Simulation summary

With r2SCAN+rVV10, we obtain for NiTa2O4Se2 (Pmm2, no. 25) a net magnetic moment μ of 0.00 μB per atom.

With r2SCANh, we obtain for W3Mg2O8 (P63mc, no. 186) a calculated bandgap energy of 2.90 eV.

With r2SCAN+rVV10, we obtain for AlMgSb (Cm, no. 8) a volumetric mass density of 3.88 g/cm³, a formation energy ΔE_cp relative to the most competing phases of 56 meV per atom, a cohesive energy of 3.06 eV/atom and a total density of states (TDOS) at E_F of 0.12 per eV per atom.

Calculations on GeTeSe (P21/c, no. 14) with r2SCAN+rVV10 yield an E_form of -0.17 eV/atom.

Calculations on IrNi2O5 (P-1, no. 2) with HSE06 yield an atomic volume of 9.8 Å3/atom.

Calculations on the (110) surface of CuMn2WN4 (I-4) with r²SCAN yield a surface energy σ of 1.65 J m⁻².

With r²SCAN, we obtain for Pa3Si (Pm-3n) an atomic volume of 23.5 Å3/atom.

Calculations on ScBiO3 (P21/c, no. 14) (nonmagnetic calculation) with r2SCAN+U+rVV10 yield a calculated direct gap E_g^dir of 3.22 eV.

Calculations on MgMn4Ge3 (Amm2) with r²SCAN yield a volumetric mass density of 5.64 g/cm³, a formation energy ΔE_cp relative to the most competing phases of 49 meV per atom, a cohesive energy of 3.46 eV/atom and a total density of states (TDOS) at E_F of 0.30 per eV per atom.

Calculations on NaHgAs (P4/nmm) with r²SCAN yield an E_form of -0.25 eV/atom.

Calculations on Fe2CuO4 (P-1, no. 2) with r2SCAN+U yield a calculated bandgap energy of 1.94 eV.

With r2SCAN+rVV10, we obtain for ZrMgTe3 (P21/m, no. 11) an E_form of -1.03 eV/atom.

Calculations on ZrSr3Se5 (C2/m, no. 12) with r2SCAN+rVV10 yield an E_form of -2.07 eV/atom.

With r²SCAN, we obtain for GaTi3N4 (R-3m) an E_form of -1.40 eV/atom.

Calculations on AlLa2Se5 (P1, no. 1) with r2SCAN+rVV10 yield a volumetric mass density of 5.63 g/cm³, a formation energy ΔE_cp relative to the most competing phases of 70 meV per atom and a cohesive energy of 4.97 eV/atom.

With r2SCAN+U, we obtain for VRu2O5 (C2/c, no. 15) a net magnetic moment μ of 0.12 μB per atom.